Computed values

When a single Au adatom on Ru(10-10) is calculated with transition-state theory on RPBE with PBEsol's prefactor (remark: the same calculation in r2SCAN+rVV10 missed its lab check on barriers; the program warned about an electronic state; the slab's magnetism may be an artefact), the jump rate per path in the next-easiest direction after the easiest at 25 °C is 210000 s⁻¹, the jump rate per path in the next-easiest direction after the easiest at 100 °C is 5.1e+06 s⁻¹, the jump rate per path in the next-easiest direction after the easiest at 250 °C is 1.9e+08 s⁻¹ and the jump rate per path in the next-easiest direction after the easiest at 400 °C is 1.4e+09 s⁻¹.

We ran transition-state theory on PBEsol on a niobium adatom on tungsten (211) (remark: the same calculation in r2SCAN+rVV10 missed its lab check on barriers) and found that its jump rate per path in the next-easiest direction after the easiest at 25 °C is 7.7e-40 s⁻¹, its jump rate per path in the next-easiest direction after the easiest at 100 °C is 1.8e-29 s⁻¹, its jump rate per path in the next-easiest direction after the easiest at 250 °C is 1.2e-17 s⁻¹ and its jump rate per path in the next-easiest direction after the easiest at 400 °C is 4.5e-11 s⁻¹.

When a lone O ad-atom directly on InP(110), with no layer in between is calculated with transition-state theory on rev-vdW-DF2 with r2SCAN+rVV10's prefactor (remark: the same calculation in r2SCAN+rVV10 missed its lab check on barriers), the jump rate per path in the next-easiest direction after the easiest at 25 °C is 7.5e-20 s⁻¹, the jump rate per path in the next-easiest direction after the easiest at 100 °C is 1.9e-13 s⁻¹, the jump rate per path in the next-easiest direction after the easiest at 250 °C is 3.9e-06 s⁻¹ and the jump rate per path in the next-easiest direction after the easiest at 400 °C is 0.044 s⁻¹.

We ran transition-state theory on RPBE with PBEsol's prefactor on a lone Cu adatom on the Co-alloyed Al(111) surface, with Co in 25% of top-layer sites (remark: not checked against measurements; the adatom is partly embedded, or the surface buckles under it; the clean slab's structure differs between functionals; the added element's arrangement is assumed) and found that its jump rate per path in the next-easiest direction after the easiest at 25 °C is 2.7e-15 s⁻¹, its jump rate per path in the next-easiest direction after the easiest at 100 °C is 7.8e-10 s⁻¹, its jump rate per path in the next-easiest direction after the easiest at 250 °C is 0.0013 s⁻¹ and its jump rate per path in the next-easiest direction after the easiest at 400 °C is 3.7 s⁻¹.

When a lone Ag adatom on the hydroxylated α-Al$_2$O$_3$(0001) surface at a bridging-OH density of 15.3 nm⁻² is calculated with transition-state theory on HSE06//r2SCAN+rVV10 with r2SCAN+rVV10's prefactor (remark: the same calculation in r2SCAN+rVV10 missed its lab check on barriers), the jump rate per path in the next-easiest direction after the easiest at 25 °C is 2.6e+08 s⁻¹, the jump rate per path in the next-easiest direction after the easiest at 100 °C is 1.5e+09 s⁻¹, the jump rate per path in the next-easiest direction after the easiest at 250 °C is 1.1e+10 s⁻¹ and the jump rate per path in the next-easiest direction after the easiest at 400 °C is 3.3e+10 s⁻¹.

When one Sb adatom on unpassivated Si(100) with buckled Si–Si dimers in a p(2×2) arrangement is calculated with transition-state theory on PBEsol with r2SCAN+rVV10's prefactor (remark: the same calculation in r2SCAN+rVV10 missed its lab check on barriers; the search for paths was incomplete; the adatom is metastable, as it's lower once it enters or rearranges the surface; probably depends on the cell's size), the jump rate per path in the next-easiest direction after the easiest at 25 °C is 0.00013 s⁻¹, the jump rate per path in the next-easiest direction after the easiest at 100 °C is 0.21 s⁻¹, the jump rate per path in the next-easiest direction after the easiest at 250 °C is 950 s⁻¹ and the jump rate per path in the next-easiest direction after the easiest at 400 °C is 100000 s⁻¹.

When a single Ag adatom on Cu(110) under 3% of biaxial tension is calculated with transition-state theory on PBEsol with r2SCAN+rVV10's prefactor (remark: not checked against measurements), the jump rate per path in the next-easiest direction after the easiest at 25 °C is 3e-06 s⁻¹, the jump rate per path in the next-easiest direction after the easiest at 100 °C is 0.012 s⁻¹, the jump rate per path in the next-easiest direction after the easiest at 250 °C is 150 s⁻¹ and the jump rate per path in the next-easiest direction after the easiest at 400 °C is 27000 s⁻¹.

When a single Pd_ad on clean NiSi(010) (standard Pnma setting, b shorter than a and c) is calculated with transition-state theory on rev-vdW-DF2 with r2SCAN+rVV10's prefactor (remark: the same calculation in r2SCAN+rVV10 missed its lab check on barriers; the thin slab distorts; the surface is metastable, as it has a lower form), the jump rate per path in the next-easiest direction after the easiest at 25 °C is 9.3e-16 s⁻¹, the jump rate per path in the next-easiest direction after the easiest at 100 °C is 3.4e-10 s⁻¹, the jump rate per path in the next-easiest direction after the easiest at 250 °C is 0.00076 s⁻¹ and the jump rate per path in the next-easiest direction after the easiest at 400 °C is 2.5 s⁻¹.

We ran transition-state theory on r2SCAN+rVV10 on a silver adatom on molybdenum (211) (remark: this method missed its lab check on barriers; the slab's magnetism may be an artefact) and found that its jump rate per path in the next-easiest direction after the easiest at 25 °C is 0.0022 s⁻¹, its jump rate per path in the next-easiest direction after the easiest at 100 °C is 2.1 s⁻¹, its jump rate per path in the next-easiest direction after the easiest at 250 °C is 5400 s⁻¹ and its jump rate per path in the next-easiest direction after the easiest at 400 °C is 410000 s⁻¹.

We ran transition-state theory on RPBE with PBEsol's prefactor on a germanium adatom on rhodium (110) (remark: the same calculation in r2SCAN+rVV10 missed its lab check on barriers) and found that its jump rate per path in the next-easiest direction after the easiest at 25 °C is 1.4e-05 s⁻¹, its jump rate per path in the next-easiest direction after the easiest at 100 °C is 0.040 s⁻¹, its jump rate per path in the next-easiest direction after the easiest at 250 °C is 340 s⁻¹ and its jump rate per path in the next-easiest direction after the easiest at 400 °C is 52000 s⁻¹.

When a single In adatom on bare Ge(100), with buckled dimers (p(2×2)) is calculated with transition-state theory on rev-vdW-DF2 with r2SCAN+rVV10's prefactor (remark: the same calculation in r2SCAN+rVV10 missed its lab check on barriers; the search for paths was incomplete), the jump rate per path in the next-easiest direction after the easiest at 25 °C is 3.7e+06 s⁻¹, the jump rate per path in the next-easiest direction after the easiest at 100 °C is 5.5e+07 s⁻¹, the jump rate per path in the next-easiest direction after the easiest at 250 °C is 1.2e+09 s⁻¹ and the jump rate per path in the next-easiest direction after the easiest at 400 °C is 6.4e+09 s⁻¹.

When a nitrogen adatom on iridium (110) is calculated with transition-state theory on RPBE with PBEsol's prefactor (remark: the same calculation in r2SCAN+rVV10 missed its lab check on barriers), the jump rate per path in the next-easiest direction after the easiest at 25 °C is 4.6e-10 s⁻¹, the jump rate per path in the next-easiest direction after the easiest at 100 °C is 1.4e-05 s⁻¹, the jump rate per path in the next-easiest direction after the easiest at 250 °C is 1.9 s⁻¹ and the jump rate per path in the next-easiest direction after the easiest at 400 °C is 1300 s⁻¹.